DFT results

Formula & Space group & Method & Magnetic moment per atom [μ_B/atom] \\
\hline
tetragonal SrMnRuP$_{2}$ & I$\bar{4}$m2, tetragonal & r²SCAN & 0.00 \\
tetragonal La$_{12}$In$_{3}$Sn & P4/mmm, tetragonal & r²SCAN & 0.21 \\
orthorhombic Li$_{2}$Cr$_{2}$SnO$_{6}$ & Cmce, orthorhombic & r2SCAN+U & 0.00 \\
Ti5GaAl4 & P4/mmm & r²SCAN & 0.00 \\
monoclinic FeSbO$_{2}$Br & P2$_{1}$, monoclinic & r2SCAN+U+rVV10 & 0.00 \\
Cs₄US₄ & I4̄2m, No. 121 & r2SCAN+rVV10 & 0.22 \\
monoclinic MnPdTiSe$_{4}$ & Cm, monoclinic & r²SCAN & 0.53 \\
monoclinic Ce$_{3}$ScHf$_{2}$P$_{6}$ & C2/m, monoclinic & r²SCAN & 0.00 \\
monoclinic CrI$_{2}$·2H$_{2}$O & C2/m, monoclinic & r2SCAN+U+rVV10 & 0.44 \\
tetragonal ordered Hf$_{0.8}$Ti$_{0.2}$N & I4/m, tetragonal & r²SCAN & 0.04 \\
InGaUCl6 & P-31c & r2SCAN+U & 0.22 \\
Ru4CuGa5 & P4/mmm & r²SCAN & 0.03 \\
Ca3BiRu4O14 & R-3m & r²SCAN & 0.00 \\
CaCoP2O7 & P-1 & r2SCAN+U & 0.00 \\
trigonal Ti$_{3}$VIr$_{2}$ & P$\bar{3}$m1, trigonal & r²SCAN & 0.16 \\
Lu2MgWO6 & P1 & r2SCAN+U & 0.00 \\
cubic CoRh$_{5}$S$_{8}$ & F$\bar{4}$3m, cubic & r²SCAN & 0.00 \\
tetragonal Cs$_{2}$FeCl$_{4}$ & I4/mmm, tetragonal & r2SCAN+U+rVV10 & 0.00 \\
tetragonal TaVNi$_{14}$ & P4/mmm, tetragonal & r²SCAN & 0.29 \\
monoclinic Sr$_{2}$CeNpP$_{4}$ & P2/m, monoclinic & r2SCAN+rVV10 & 0.00 \\
tetragonal Ti$_{2}$Pt$_{2}$Ag & P4/mbm, tetragonal & r²SCAN & 0.08 \\
NbVCl6 & P-31m & r2SCAN+U+rVV10 & 0.25 \\
tetragonal Sc$_{2}$MoFe$_{5}$B$_{2}$ & P4/mbm, tetragonal & r²SCAN & 0.00 \\
tetragonal Pd$_{2}$TiAl & P4/mmm, tetragonal & r²SCAN & 0.00 \\